Computed values

r²SCAN+D3(BJ) predicts that Cu2Ca2PAs (No. 187) has a density of states N(E) averaged over approximately EF ± 0.4 eV of 0.170 states/eV per atom. HSE06 hybrid DFT predicts that As_Mg in rock-salt magnesium oxide (site fraction 1/27) (remark: doubtful: it includes the strain energy of another functional's geometry) has an energy of substitution of 9.0 eV.